Crystal  Space group  System  Functional  Remark  Specific surface energy [J m⁻²]
θ-TaN  -  (213̄0)-oriented surface  r²SCAN+rVV10  -  3.78
Sr2IrAu  Fm-3m  (100) surface  PBE  -  0.57
SrMo2N3  C2/m  (10-1) surface  r²SCAN+rVV10  -  1.37
Cs₃CaSnCl₇  I4mm  (110)-oriented surface  r²SCAN+rVV10  -  0.21
CsCaAl₆Ge₂  P4/mmm  (001)-oriented surface  PBE  -  0.18
YPt  Pm3̄m  (211)-oriented surface  PBE  -  1.09
BaBe₄Si₃  P4/mmm  (101)-oriented surface, same orientation, cut at a different position  r2SCAN  -  0.91
ZrSi2N4  P-3m1  (0001) surface  r²SCAN+rVV10  -  0.24
PbOF  C2/c  (100)-oriented surface, same orientation, cut at a different position  optB86b-vdW  -  0.71
Th₂Ge  I4/mcm  (001)-oriented surface  PBE  -  1.28
CsPt₄Al₄  I4/m  (110)-oriented surface, same orientation, cut at a different position  r2SCAN  -  0.69
Na4Li2SnO5  I4mm  (100) surface  r²SCAN+rVV10  -  1.18
KNaThP₂  P3̄m1  (011̄4)-oriented surface  r²SCAN+rVV10  -  0.54
LaLu₂Cu₃Si₃  P6̄m2  (0001)-oriented surface  r2SCAN  -  1.50
VNi  P4/mmm  (110)-oriented surface, treated as non-magnetic  PBE  -  2.61
AgAlS₂  P3m1  (101̄1)-oriented surface  r²SCAN+rVV10  perhaps lowered by a distortion  0.59
tetragonal YOF  -  (101)-oriented surface  r2SCAN  -  0.82
half-Heusler ThRhSb  -  (110)-oriented surface  r²SCAN+rVV10  -  1.40
PrNiH3  Cmcm  (111) surface, no spin  r2SCAN  -  0.81
PtPb  P63/mmc  (10-10) surface  r²SCAN+rVV10  -  0.97
AcIn3  Pm-3m  (100) surface  r²SCAN+rVV10  -  0.88
L21 Cu₂ZrAl  -  (111)-oriented surface  r2SCAN  -  1.90
YBe₂  P6/mmm  (101̄1)-oriented surface  r2SCAN  -  1.01
HfMoGe  Pnma  (110)-oriented surface  r2SCAN  -  2.31